DFT results

Within r²SCAN+rVV10, the GeO2(110) (rutile structure)–Cu(111) interface is found to have an interface spacing of 1.94 Å.

CuAu(101) on Sn-ended SrSnO3(010) (orthorhombic perovskite structure) was studied in r²SCAN+rVV10, where its interface spacing equals 2.00 Å.

Within r²SCAN+rVV10, CuPd(110) on Ga2O3(100) (β-gallia structure) is found to have an interface spacing of 2.30 Å.

Within r²SCAN+rVV10, Cd(0001) on HfSiO4(101) (zircon structure) is found to have an interface spacing of 2.50 Å.

Cr(110) on Sc2Si2O7(111) (thortveitite structure) was studied in r²SCAN+rVV10 (remark: the interface didn't stay intact), where its interface spacing equals 1.34 Å.

the Al2O3(01−12) (corundum structure)–V(110) interface was studied in r²SCAN+rVV10, where its interface spacing equals 1.85 Å.

the MgWO4(−111) (wolframite type)–Sn(100) interface was studied in r²SCAN+rVV10, where its interface spacing equals 2.32 Å.

Within r²SCAN+rVV10, the ZnGa2O4(001) (spinel type)–Al(111) interface is found to have an interface spacing of 1.58 Å.

Within r²SCAN+rVV10, the C(0001) (graphite structure)–Hf(0001) interface is found to have an interface spacing of 2.13 Å.

Within r²SCAN+rVV10, the YB2(10−11) (aluminium diboride type)–Ti(0001) interface is found to have an interface spacing of 1.89 Å.

Within r²SCAN+rVV10, the LaGaO3(120) (orthorhombic perovskite type)–Ru(0001) interface (remark: the interface didn't stay intact) is found to have an interface spacing of 1.40 Å.

the LaOBr(001) (matlockite type)–Ir(001) interface was studied in r²SCAN+rVV10, where its interface spacing equals 2.45 Å.

the NaF(110) (rock salt type)–Sn(100) interface was studied in r²SCAN+rVV10, where its interface spacing equals 2.81 Å.

Within r²SCAN+rVV10, the B2O3(01−11) (trigonal boria type)–Pd(111) interface is found to have an interface spacing of 2.36 Å.

Within r²SCAN+rVV10, the Sb2O3(100) (valentinite type)–Mg(0001) interface is found to have an interface spacing of 2.39 Å.

Within r²SCAN+rVV10, the Mo2N(001) (anti-anatase type)–Ta(110) interface is found to have an interface spacing of 1.37 Å.

Cu(001) on LiYF4(101) (scheelite structure) was studied in r²SCAN+rVV10, where its interface spacing equals 1.91 Å.

the NiSi(011) (MnP type)–Pt(111) interface was studied in r²SCAN+rVV10, where its interface spacing equals 1.74 Å.

the TiO2-terminated BaTiO3(001) (cubic perovskite type)–Ni(001) interface was studied in r²SCAN+rVV10, where its interface spacing equals 1.68 Å.

Au(001) on LaAlO3(11−20) (rhombohedral perovskite structure) was studied in r²SCAN+rVV10, where its interface spacing equals 2.01 Å.

Within r²SCAN+rVV10, Tl(0001) on Sr-ended SrSnO3(010) (orthorhombic perovskite structure) is found to have an interface spacing of 2.93 Å.

Within r²SCAN+rVV10, the ReB2(10−10) (rhenium diboride type)–W(110) interface is found to have an interface spacing of 1.90 Å.

Within r²SCAN+rVV10, the LaGaO3(010) (orthorhombic perovskite type)–Au(111) interface is found to have an interface spacing of 2.09 Å.

Within r²SCAN+rVV10, CuZn(110) on ThO2(110) (fluorite structure) is found to have an interface spacing of 2.69 Å.